orthorhombic Zr₂Ag₂Ga₃Sn (Fmmm) was studied in vdW-DF-cx (remark: doubtful: it includes the strain energy of another functional's geometry), where its formation energy from the elements equals -0.4 eV atom⁻¹.
RbBe4As3 (P4/mmm) was studied in PET-OMAD-S (machine-learned potential), where its formation energy from the elements equals -0.3 eV atom⁻¹.
InAl3N2As2 (Cm) was studied in r²SCAN, where its formation energy from the elements equals -0.5 eV atom⁻¹.
rhombohedral RbYIn₂I₆ (R3) was studied in PBEsol, where its formation energy from the elements equals -1.2 eV atom⁻¹.
Within SevenNet-0 (machine-learned potential), orthorhombic PdNiCuIn (Pmmm) is found to have a formation energy from the elements of -0.2 eV atom⁻¹.
tetragonal Mg₃BeN₂O (P4/mmm) was studied in MACE-MPA-0 (machine-learned potential), where its formation energy from the elements equals -1.4 eV atom⁻¹.
orthorhombic Y₂TaNb₃Ge₄ (C222) was studied in PET-OMat-S (machine-learned potential), where its formation energy from the elements equals -0.6 eV atom⁻¹.
Within PBEsol, monoclinic GePtS₃Se (Pm) (remark: doubtful: it includes the strain energy of another functional's geometry) is found to have a formation energy from the elements of -0.4 eV atom⁻¹.
Sr2SnS3 (C2/c) was studied in optB88-vdW (remark: doubtful: it includes the strain energy of another functional's geometry), where its formation energy from the elements equals -1.8 eV atom⁻¹.
tetragonal TaMnRh₆ (P4/mmm) was studied in SevenNet-l3i5 (machine-learned potential), where its formation energy from the elements equals -0.4 eV atom⁻¹.
tetragonal Ba₂Y₂Ge₂O (I4/mmm) was studied in r²SCAN, where its formation energy from the elements equals -1.6 eV atom⁻¹.
BaZn2Si (R3m) was studied in vdW-DF2 (remark: doubtful: it includes the strain energy of another functional's geometry), where its formation energy from the elements equals -0.1 eV atom⁻¹.